Computed values

SiH2Cl adsorbed on Si-terminated tetragonal MoSi2(112) precovered with 1.8 C6H6 per nm², 1.65 nm² cell by rev-vdW-DF2 => nearest-neighbor distance from adsorbate Si to surface Si 2.36 Å, intra-adsorbate Si–H bond length 1.50 Å, intra-adsorbate Si–Cl bond length 2.10 Å
SiH3 on δ-Ni2Si(100) in the b < a < c setting, Ni-terminated, precovered with Si (13.4 nm⁻²), cell cross-section 1.05 nm^2 by rev-vdW-DF2 (remark: the surface itself rearranges) => nearest-neighbor distance from adsorbate Si to surface Si 2.36 Å, d_max(Si-H) within the adsorbate 1.50 Å
SiH3SiH2 on the Ni/Si-terminated (111) surface of NiSi at an initial PF3 coverage of 2.6 nm⁻², cell cross-section 1.16 nm^2 by rev-vdW-DF2 => nearest-neighbor distance from adsorbate Si to surface Si 2.37 Å, d_max(Si-H) within the adsorbate 1.50 Å, d(Si–Si) in the adsorbate 2.36 Å